Computed values

ZrCoSi (space group Pnma), +3% biaxial strain in the (100) plane by r2SCAN meta-GGA => volume 15 Å³ per atom